First-principles data

When Mn on Ga's site at the Ga core of the Frank partial of vacancy type in GaAs in F-43m (Burgers vector 1/3⟨111⟩, line along ⟨110⟩, fault plane (111), lowest core structure found, one defect per 16.0 Å of line) is calculated with DFT (r2SCAN), the dNN(Mn), bulk, q = -1 is 2.49 Å, the net charge on the manganese atom from Löwdin population analysis, for the bulk defect with total charge -1 is 1.06 e and the m_Hirshfeld(Mn) in the bulk, q = -1 is 4.35 μB.

We ran HSE06 (partly with r²SCAN force constants) + T-matrix and Boltzmann transport on a substitutional Sr impurity at the Si site in beta-silicon nitride in P63/m (Sr relaxed into a vacancy–Sr_i-like complex with q = -2, phonon–electron scattering omitted, directional avg.) (remark: the same calculation in r2SCAN missed its lab check on dopants that give free carriers; the defect's scattering is probably a little low; this method makes the pure crystal's conductivity far too high; a defect's relative effect may be much too large) and found that its defect concentration for a 10% reduction in lattice thermal conductivity at 300 K is 2.2e+18 per cm³ and its defect concentration for a 50% reduction in lattice thermal conductivity at 300 K is 3.2e+19 per cm³.

We ran harmonic transition-state theory on r²SCAN+rVV10//rev-vdW-DF2 on the reaction HCHO* → CH2* + O* on Ir(111) precovered with 2.9 CH2CHCH2 per nm² (1.03 nm² cell) (remark: the same calculation in rev-vdW-DF2 missed its lab check on clean surfaces' barriers) and found that its log10(kf/s⁻¹) at 200 °C is 1.9, its log10(kf/s⁻¹) at 300 °C is 3.8, its log10(kf/s⁻¹) at 400 °C is 5.2 and its log10(k_rev/s⁻¹) at 300 °C, per site at unit coverages is 0.7.

When a substitutional Cd impurity at the Al site in aluminum nitride (charge 0, spin 1/2, about C3v symmetry, nucleus: N with 4 Al at 1.91 to 1.92 Å, 5.22 Å from the atom with the most spin) is calculated with hybrid DFT (HSE06), the ¹⁴N Fermi contact hyperfine constant is 2.30 MHz, the dipolar hyperfine coupling T of ¹⁴N (A∥ = A_iso + 2T) is 0.71 MHz, the ¹⁴N nuclear quadrupole coupling constant is 0.17 MHz, the asymmetry parameter η is 0.00, the Voronoi spin population of the atom is 0.013 electrons and the site-projected net spin of s character (PAW sphere) is 0.001 electrons.

When a Si atom (bonded to 1 H at 1.49 Å, 1 O at 1.63 Å and 2 Si at 2.32 to 2.36 Å; bonded to the added H; 1.1 Å into the Si from the interface) at a regular Si-Si bond with added 2 H (charge 0; 1.0 Å into the Si from the interface) in a stack of Si4O5N2 on Si(001) is calculated with HSE06 ΔSCF (remark: atoms' shifts narrowly missed their lab check; one small model of the interface; a bond of the stack has broken; the frozen core made Si's shifts 12% too large in test molecules), the Si 2p CLS vs. the average BE inside defect-free Si is 1.02 eV.

We ran PBEsol on HSE06 geometries on Au on Si's site next to interstitial Li in diamond cubic Si in Fd-3m (charge -1, spin 1/2, about C1 symmetry, nucleus: Li with 1 Au at 2.44 Å and 9 Si at 2.47 to 2.78 Å, part of the defect, 2.71 Å from the atom with the most spin) and found that its ⁷Li Fermi contact coupling A_iso is -0.48 MHz, its lithium-7 axial hyperfine parameter (A∥ − a_iso)/2 is 0.39 MHz, its ⁷Li quadrupolar coupling constant CQ is 0.13 MHz and its Voronoi spin population of the atom is 0.016 electrons.

When gaseous LaCl3(py)⁺ (doublet, cation of: trichloro(pyridine)lanthanum) is calculated with ωB97X-D3(BJ), the maximum bond angle θ(Cl-La-N) is 116 deg.

When Al grain-boundary diffusion in the Σ = 11 (332)[1-10] symmetric tilt GB of FCC Cu is calculated with RPBE (remark: the same calculation in r2SCAN missed its lab check), the substitutional aluminum energy relative to the most stable aluminum state there is 0.00 eV, the relative energy of the substitutional Al–vacancy pair on Cu sites, referenced to the most stable Al state there is 0.46 eV and the energy penalty for Al as an interstitial or interstitialcy relative to its most stable state there is 0.68 eV.

When an O atom (bonded to 2 In and 2 Ga; 3.66 Å from the defect) at an O vacancy (charge 0; the missing O was bonded to 3 In and 1 Ga; nearest metals Ga at 1.6 Å, In at 2.0 Å, In at 2.6 Å, In at 2.6 Å and In at 3.6 Å) in amorphous mixed oxide of indium, gallium and zinc in the atomic proportions 3:2:1 is calculated with HSE06 on r²SCAN geometries (remark: such values missed their lab check; a learned potential made the glass), the nuclear quadrupole coupling constant C_Q of ¹⁷O is 1.86 MHz.

When the reaction O-H* + Sn(tBu)(NMe2)3 → O-Sn(tBu)(NMe2)2* + HNMe2 (first ligand exchange) on hydroxylated α-Al2O3(0001) surface bearing 15.3 bridging OH per nm² (lateral cell size 1.37 nm²) is calculated with RPBE//r²SCAN+rVV10 (remark: not checked against measurements; other bonds change too), the ΔE_rxn (separated reactants → separated products) is 0.54 eV.

When a Ga atom (neighbours O at 1.86, 1.94, 1.95 and 2.01 Å; H at 1.71 Å; nearest metal Zn at 2.87 Å; 1.71 Å from the defect) at an O vacancy holding one H (charge -1; as H on metal; the missing O was bonded to 2 In and 1 Ga; nearest metals Ga at 1.6 Å, In at 1.6 Å, In at 2.8 Å, Ga at 3.2 Å and Zn at 3.5 Å) in amorphous mixed oxide of indium, gallium and zinc in the atomic proportions 2:1:2 is calculated with LAK ΔSCF on r²SCAN geometries (remark: not checked against measurements; a learned potential made the glass; it may ionize in a larger cell; metals trap two of the electrons, and in HSE06 such forms are almost never as stable as charge +1; without the cell's charged background, about 0.2 eV higher per unit of positive charge), the ΔBE(Ga 2p) relative to the Ga mean in the defect-free film is -0.30 eV.

When a Ga atom (bonded to 5 O; 2.75 Å from the defect) at interstitial H (charge +1; as a hydroxyl; nearest metals Ga at 2.4 Å, Zn at 2.5 Å, Zn at 2.5 Å, Ga at 2.6 Å and Ga at 2.8 Å) in amorphous gallium zinc oxide with an atomic Ga:Zn ratio of 5:1 is calculated with HSE06 on r²SCAN geometries (remark: such values missed their lab check; a learned potential made the glass), the nuclear quadrupole coupling constant C_Q of ⁷¹Ga is 24.0 MHz.

When the reaction B-O + HBr → B-Br + H-O of one molecule with one B-O bond in borophosphosilicate glass with a 3:2:14 molar ratio of boron to phosphorus to silicon (model composition Si28B6P4O75) (arithmetic mean across 3 typical bonds) is calculated with rev-vdW-DF2 on r²SCAN+rVV10 geometries (remark: barely checked against measurements; the glass is a bond-switching model; probably about 0.2 eV too low, to judge by coupled cluster on molecules; at some sites the attacked bond doesn't fully break; at some sites a higher saddle may lie on the way), the transition state energy ETS (referenced to the free gas and pristine glass) is 1.49 eV and the E_act with respect to the molecule's most favorable state next to the bond is 1.38 eV.

When substitutional W on the Co site at the coincidence-site interface of Si-terminated CoSi2(111) and N-terminated WC-structured TaN(0001) (1 solute per 0.86 nm², 7:12 surface unit cell match, twist angle 10.9°, TaN strain -2.2% and -2.2%) is calculated with RPBE (remark: the same calculation in r2SCAN missed its lab check; an idealized interface, with no sites tried inside the TaN; a lower structure may exist; the clean interface may be only metastable; the conductor would break within itself first; the fracture surfaces are metastable), the ΔW_sep per solute atom (Rice-Wang), solute on the CoSi2 fracture surface, negative for embrittlement is 1.82 eV.

When substitutional S neighboring substitutional In in germanium (at the measured lattice, charge 0, spin 1/2, about C3v symmetry, nucleus: Ge with 3 Ge at 2.45 Å and 1 S at 2.47 Å, with the most spin, mean of 3 alike) is calculated with hybrid DFT (HSE06) (remark: the cell is far too small for this state; sensitive to the k-mesh; the isotropic part lacks core polarization), the ⁷³Ge isotropic HF parameter a is -55.2 MHz and the ⁷³Ge dipolar hyperfine constant T (A∥ = a_iso + 2T) is -5.90 MHz.

We ran LAK on r²SCAN geometries on an O atom (bonded to 2 In and 2 Zn; to 1 In and 2 Zn without the defect; 3.53 Å from the defect) at an O vacancy holding one H (charge +1; as H on metal; the missing O was bonded to 2 In and 1 Zn; nearest metals Zn at 1.8 Å, In at 2.1 Å, In at 2.6 Å, In at 3.7 Å and Zn at 3.8 Å) in amorphous indium zinc oxide with an atomic In:Zn ratio of 2:1 (remark: such values missed their lab check; a learned potential made the glass; includes a lasting rearrangement of the glass) and found that its nuclear quadrupole coupling constant C_Q of ¹⁷O is 5.00 MHz.